1. magnesium indium nitride (MgIn₂N₂) [R3̄m]: DFT-r2SCAN (remark: without LO-TO splitting) ω_max(Γ) 539 cm-1
2. platinum chromium selenide (Pt₂CrSe₆) [C2/m]: r²SCAN+rVV10 root-mean-square displacement of Pt along one axis at 0 K 0.030 angstrom, root-mean-square displacement of Cr along one axis at 0 K 0.046 angstrom, root-mean-square displacement of Se along one axis at 0 K 0.041 angstrom